Computed values

## InAl3P4 (space group P-43m), K_{i} defect, ordered phase of the alloy
DD-RSH-CAM results
distance from the K atom to its nearest neighbour, Al (charge +1): 2.68 Å